compound  symmetry  system  functional  remark  result
Mo2C  #60  Na dissolved, Δμ_i ≤ 0 and vacancy E_f ≥ 0 as the only bounds on the rich limits, no limits from other compounds  PBEsol on r2SCAN geometries  not checked against measurements  equilibrium activation energy of diffusion as an interstitial, from its most stable site (Mo-rich) 4.70 eV; equilibrium activation energy of diffusion as an interstitial, from its most stable site (C-rich) 5.00 eV
α-cristobalite SiO2(101) terminated by 4.9 non-geminal single silanol groups per nm²  -  reaction O-Mn(iPr-amd)* + NH3 → O-Mn(NH2)* + HiPr-amd (co-reactant's ligand exchange; following O-H* + Mn(iPr-amd)2 → O-Mn(iPr-amd)* + HiPr-amd; the grafted Mn is bonded to one O and one OH of the surface; iPr-amd = N,N'-diisopropylacetamidinato), 1.63 nm² surface cell  ωB97M-V//r2SCAN+rVV10  not checked against measurements  adsorption energy before reaction (negative if bound) -0.87 eV; reaction energy (from the separated reactants to the separated products, at the best site found) 0.99 eV; reaction energy (from the separated reactants to the adsorbed products, before desorption) 0.03 eV
A-type La2O3  -  pair made of a N-on-O substitution and a N-on-O substitution, charge -1, spin 1/2, on the O site with 6 La at a mean 2.73 Å and the O site with 4 La at a mean 2.39 Å, about Cs symmetry, nucleus: La with 6 O at 2.37 to 2.76 Å and 1 N at 2.75 Å, 2.75 Å from the atom with the most spin  PBEsol on HSE06 geometries  this charge is never the stable one  net spin on the atom (in its Voronoi cell) -0.002 electrons
unsupported (111) nanosheet comprising 5 cationic layers of m-Hf0.5Zr0.5O2 (P21/c)  -  layer-by-layer Hf/Zr alternation, 4 O per surface exchanged for F (2 F per O) in a 49 Å² cell  r2SCAN+rVV10  not checked against measurements  magnitude of the difference between its faces' vacuum levels 0.01 eV
monoclinic HfO2  #14  pair made of a C-on-O substitution and a missing O atom, O sites with 3 Hf ligands, mean bond length 2.08 Å, and 3 Hf ligands, mean bond length 2.08 Å, net spin moment 1 μB when the charge is +3 and 0 μB when it is +2, metastable geometry at charge +2  HISS  it has rearranged away from the named sites; one charge is never the lowest (negative U); such values missed their lab check  relaxation energy (charge +3, from the geometry of charge +2) 1.38 eV; Huang Rhys factor (charge +3, from the geometry of charge +2) 46; effective phonon energy (charge +3, along the +3/+2 configuration coordinate) 26 meV; relaxation energy (charge +2, from the geometry of charge +3) 1.14 eV; Huang Rhys factor (charge +2, from the geometry of charge +3) 39; effective phonon energy (charge +2, along the +3/+2 configuration coordinate) 24 meV
amorphous multicomponent oxide with In, Ga and Zn cations in a mole ratio of 2:1:3  -  Zn atom (bonded to 4 O; 3.17 Å from the defect) at interstitial H (charge +1; as a hydroxyl; nearest metals Zn at 2.4 Å, Zn at 2.5 Å, Zn at 2.6 Å, Ga at 2.9 Å and Zn at 3.2 Å)  HSE06 on r2SCAN geometries  such values missed their lab check; a learned potential made the glass; includes a lasting rearrangement of the glass  quadrupole coupling C_Q of ⁶⁷Zn -21.7 MHz
HfF4(100) slab  -  reaction Hf* + DME(g) → Hf(DME)* (DME = 1,2-dimethoxyethane) at a top Hf atom (originally bonded to 6 F), 1.52 nm² surface cell  ωB97M-V//r2SCAN+rVV10  not checked against measurements  reaction energy of the ligand's uptake -2.21 eV
amorphous In-Ga oxide (In:Ga = 3:1)  -  O atom (bonded to 3 In and 1 Ga; 3.83 Å from the defect) at interstitial H (charge +1; as a hydroxyl; nearest metals In at 2.7 Å, In at 2.7 Å, In at 2.8 Å, In at 2.9 Å and In at 3.0 Å)  LAK on r2SCAN geometries  such values missed their lab check; a learned potential made the glass; includes a lasting rearrangement of the glass; the sign means little, as η is near 1  quadrupole coupling C_Q of ¹⁷O -2.70 MHz
zinc-blende CdTe  #216  pair made of an In-on-Cd substitution and a Na-on-Cd substitution, charge 0, atom: Te with 1 In at 2.78 Å, 2 Cd at 2.85 Å and 1 Na at 2.98 Å, 2.8 Å from the defect  PBEsol ΔSCF on r2SCAN geometries  such values missed their lab check, which had only other elements  core-level Te 3d binding-energy shift (relative to the perfect crystal) -0.04 eV
an O vacancy holding one H in amorphous In-Sb oxide (In:Sb = 5:1)  -  -  HSE06 (relaxed in HSE06)  a learned potential made the glass; not checked against measurements; leaves out levels buried in the valence band; some of its traps are shallow in r2SCAN, and may ionise in a larger cell  standard deviation over sites of the filled Kohn-Sham defect level (charge -1) 0.22 eV
a single Cr adatom on monolayer WSe2  -  -  transition-state theory on rev-vdW-DF2 with r2SCAN+rVV10's prefactor  the same calculation in r2SCAN+rVV10 missed its lab check on barriers; a closer site of lower spin may have been missed; only a scale, as the barrier is under 3 kT  rate per path of hopping in the easiest direction (400 °C) 2.9e+11 s⁻¹
W vacancy (V_W) close to the interface between amorphous HfO2 and the underlying monolayer WSe2  -  monolayer WSe2 side of interface 2, 3.2 Å in, site with 6 Se neighbours  HSE06+D3(BJ)  one site in one model; the carrier is trapped on other atoms nearby; this method missed its lab check  isotropic W-183 hyperfine coupling of the atom with the most spin (charge state -4) -19.5 MHz
bare C54-TiSi2(001)  -  recoil ejection of Si from the surface, kick 25° from the outward normal at a random open azimuth to the Si atom, which has 4 Si-Ti and 3 Si-Si bonds to the surface and is outermost, 1.57 nm² cell at 0 K, one trajectory after a recoil of 8.072 eV  r2SCAN molecular dynamics  -  kinetic energy of the Si along the normal (at 8.53 fs) 6.24 eV; kinetic energy of the Si along the normal (at 16.09 fs) 5.82 eV; kinetic energy of the Si along the normal (at 23.94 fs) 5.29 eV; kinetic energy of the Si along the normal (at 32.19 fs) 4.36 eV; kinetic energy of the Si along the normal (at 42.73 fs) 3.11 eV; kinetic energy of the Si along the normal (at 54.36 fs) 2.28 eV
wurtzite GaN  P63mc  K on Ga's site, charge +1, spin 3/2, about Cs symmetry, nucleus: K with 5 N at 2.36 to 3.20 Å, part of the defect, 2.36 Å from the atom with the most spin  HSE06  a state with opposed spins is lower; the ground state is unsure; the isotropic part lacks core polarization  principal ³⁹K hyperfine value (smallest in size) 15.0 MHz; principal ³⁹K hyperfine value (middle in size) 19.2 MHz; principal ³⁹K hyperfine value (largest in size) 19.7 MHz
amorphous Ga-Zn oxide (Ga:Zn = 1:1)  -  O atom (bonded to 1 Ga and 3 Zn; 2.95 Å from the defect) at an O vacancy holding one H (charge +1; as H on metal; the missing O was bonded to 2 Ga and 1 Zn; nearest metals Zn at 1.9 Å, Ga at 2.0 Å, Ga at 3.1 Å, Zn at 3.3 Å and Zn at 3.5 Å)  r²SCAN  not checked against measurements; a learned potential made the glass; without the cell's charged background, about 0.2 eV higher per unit of positive charge; with the core hole its sign may differ  initial-state O 1s binding-energy shift (relative to its element's mean in the defect-free film) 0.67 eV; initial-state O 1s binding-energy shift (relative to the same atom without the defect) 0.02 eV
clean Ta(110) surface  -  surface Ta atom (bonded to 10 Ta, and to Hf of the adsorbate; 0.1 Å below the adsorbate-free surface's top heavy atom) beside the adsorbed product of the step Hf(NMe2)4 → Hf(NMe2)3* + NMe2*, coverage 0.81 × 10¹⁴ cm⁻²  PBEsol ΔSCF on r2SCAN+rVV10 geometries  its lab check passed, but had no case like this; the product may have lower forms  core-level Ta 4f7/2 binding energy (from the Fermi level, calibrated to one measured line) 21.70 eV; core-level Ta 4f7/2 binding-energy shift (relative to the substrate's own line) 0.13 eV
B2H6/chlorinated rutile-TiO2(110) (Cl_t 2.6 nm⁻², Cl_br 2.6 nm⁻²)  -  non-dissociative adsorption, θ = 0.87 nm⁻²  r2SCAN+rVV10  at best metastable, as a reacted form is lower in r2SCAN+rVV10  deformation energy of the surface 0.05 eV; deformation energy of the adsorbate 0.02 eV; interaction energy of the deformed adsorbate and surface -0.74 eV; nonlocal dispersion term of the adsorption energy -0.31 eV
Zr on Al's site near the interface of amorphous ZrO2 on amorphous Al2O3  -  5.0 Å into the amorphous Al2O3 from interface 1, at a site bonded to 5 O  r²SCAN  one site in one model; shallow levels aren't counted  stable charge across the gap of amorphous ZrO2 1 e
interstitial oxygen beneath the stepped Rh(211) surface  -  O coverage 5.6 atoms/nm² (4 per cell), most weakly bound atom at its most stable site 2.15–4.3 Å below the surface, the rest staying adsorbed  r2SCAN+rVV10 on rescaled rev-vdW-DF2 geometries  the same calculation in rev-vdW-DF2 missed its lab check on pure metals; the slab may have a lower magnetic state  energy relative to O on the surface 2.77 eV
W2C  #162  vacancy-mediated migration of Bi, substitutional on the W site, paired with V_W  r²SCAN  -  Bader charge of Bi (in the lowest state) 0.23 e; magnetic moment of Bi (in the lowest state) 0 μB; relaxation volume (in the lowest state) 3.3 Å³; shortest Bi-C distance (in the lowest state) 2.66 Å; shortest Bi-W distance (in the lowest state) 2.72 Å
amorphous multicomponent oxide with In, Ga and Zn cations in a mole ratio of 5:1:3  -  O atom (bonded to 2 In, 1 Ga and 1 Zn; 2.47 Å from the defect) at an O vacancy with one H 3.0 Å away (charge -1; as H on metal; the missing O was bonded to 1 Ga and 2 Zn; the metals nearest to the vacant site are Ga at 1.6 Å, Zn at 1.7 Å, Zn at 2.0 Å, Zn at 3.0 Å and Zn at 3.2 Å)  r²SCAN  not checked against measurements; a learned potential made the glass; it may ionize in a larger cell; metals trap two of the electrons, and in HSE06 such forms are almost never as stable as charge +1; without the cell's charged background, about 0.2 eV higher per unit of positive charge; with the core hole its sign may differ  initial-state O 1s binding-energy shift (relative to its element's mean in the defect-free film) 0.06 eV; initial-state O 1s binding-energy shift (relative to the same atom without the defect) -0.03 eV
zero-bias MIM junction of FE Hf0.5Zr0.5O2(001) (Pca2_1) with Cu(111) on both sides  -  8 cation planes thick, ordered alloy, fcc Cu strained to fit the film, abrupt single-domain model, polarization counted from cubic fluorite, polarized from bottom to top, with one O moved from the film's outermost layer into the electrode at the top interface, one per 79 Å², neutral cell, planes counted from the interface that the polarization points away from  r2SCAN+rVV10  not checked against measurements  out-of-plane polar cation-anion offset in cation plane 2 0.31 Å; out-of-plane polar cation-anion offset in cation plane 3 0.32 Å; out-of-plane polar cation-anion offset in cation plane 4 0.32 Å; out-of-plane polar cation-anion offset in cation plane 5 0.33 Å; out-of-plane polar cation-anion offset in cation plane 6 0.34 Å; out-of-plane polar cation-anion offset in cation plane 7 0.38 Å
GaP  #216  primary knock-on phosphorus atom, primary knock-on atom with 4 bonds to Ga, given 15.7 eV of kinetic energy roughly 3° from [110], 33° from head-on with a bonded neighbor, aimed 0.2 Å wide of the P atom 3.9 Å ahead, one 144-atom simulation at 0 K  r2SCAN molecular dynamics  -  potential energy over the perfect crystal's (at 40.01 fs) 9.69 eV; potential energy over the perfect crystal's (at 57.92 fs) 11.35 eV; potential energy over the perfect crystal's (at 86.61 fs) 11.48 eV; potential energy over the perfect crystal's (at 133.57 fs) 12.54 eV; potential energy over the perfect crystal's (at 192.74 fs) 10.50 eV; potential energy over the perfect crystal's (at 291.88 fs) 10.67 eV
In-Zn-O in the amorphous phase (In:Zn at. ratio 1:3)  -  Zn atom (bonded to 4 O; 3.68 Å from the defect) at an O vacancy (charge +2; the missing O was bonded to 1 In and 2 Zn; nearest metals Zn at 2.2 Å, In at 2.2 Å, Zn at 2.2 Å, Zn at 2.5 Å and Zn at 2.8 Å)  r²SCAN  such values missed their lab check; a learned potential made the glass  quadrupole coupling C_Q of ⁶⁷Zn 19.9 MHz; field-gradient asymmetry η 0.77
surface step Cu(dmap)2* → Cu(CH3N(CH3)CH2CH(CH2)O)(dmap)* + H* on the Al-terminated θ-CuAl2(001) surface with a precoverage of 5.5 C2H5 per nm²  -  1.83 nm² cell, dmap: 1-dimethylamino-2-propoxide  optB88-vdW//rev-vdW-DF2  the same calculation in rev-vdW-DF2 missed its lab check on clean surfaces' barriers; the surface itself rearranges; the layer rearranges into a higher form than its reference, and a lower one may exist; an adsorbed state may be short-lived; it may split as it lands  activation barrier from the adsorbed reactant 1.48 eV
reaction Zr(N(CH3)2)3(Cp)* → Zr(N(CH3)2)3* + (Cp)* on Al-terminated D023-ZrAl3(110)  -  -  RPBE//rev-vdW-DF2  only an estimate, as no saddle converged; the reactant is unbound in this method, so this means little  activation barrier from the adsorbed reactant 1.11 eV
wurtzite AlN  #186  pair made of a B-on-Al substitution and a Be-on-Al substitution, charge 0, spin 1/2, about C1 symmetry, nucleus: Al with 4 N at 1.87 to 1.95 Å, 1.95 Å from the atom with the most spin  PBEsol on HSE06 geometries  the isotropic part lacks core polarization  isotropic ²⁷Al hyperfine coupling a -22.2 MHz; axial ²⁷Al hyperfine coupling b (A∥ = a + 2b) 0.67 MHz
ZrCl4 on F-passivated α-Al2O3(0001) with 5.1 terminal and 5.1 bridging F per nm²  -  non-dissociative adsorption, θ = 0.73 nm⁻²  ωB97M-V//r2SCAN+rVV10  not checked against measurements  adsorption energy (negative if bound) -1.16 eV
zinc-blende GaAs  F-43m  N on As's site next to Sn on Ga's site, charge 0, spin 1/2, about C3v symmetry, nucleus: Ga with 1 N at 2.03 Å and 3 As at 2.47 to 2.52 Å, 2.03 Å from the atom with the most spin, mean of 3 alike  PBEsol on HSE06 geometries  a mean over unlike nuclei or directions  net spin on the atom (in its Voronoi cell) 0.020 electrons
diamond-cubic Ge  Fd-3m  C on Ge's site next to a vacancy of Ge, at the measured lattice, charge -3, spin 1/2, about Cs symmetry, nucleus: Ge with 4 Ge at 2.45 Å, 6.43 Å from the atom with the most spin, mean of 3 alike  HSE06  the isotropic part lacks core polarization  isotropic ⁷³Ge hyperfine coupling a -1.90 MHz; axial ⁷³Ge hyperfine coupling b (A∥ = a + 2b) -0.56 MHz
bare Ni(111) surface  -  ordered monolayer of the amine C8H19N (R-NH2 → RNH2*, R = octyl)  BEEF-vdW on rev-vdW-DF2 geometries  not checked against measurements; a small difference, which magnifies errors; at one density or more, not every molecule is bonded to the surface  reaction energy per added molecule (on going from 4.81 to 5.50 per nm², negative if favourable) -0.9 eV
F-modified Al(111) (4.8 F nm⁻² added to the bare surface)  -  recoil ejection of AlF from the surface, recoil: 9.877 eV to whole AlF, direction: outward normal, Al-F bonds to surface: 3, depth of group's Al below highest atom: 1.63 Å, cell: 0.83 nm², temperature: 0 K, one trajectory  r2SCAN molecular dynamics  -  largest displacement in the slab (as the AlF comes clear) 1.22 Å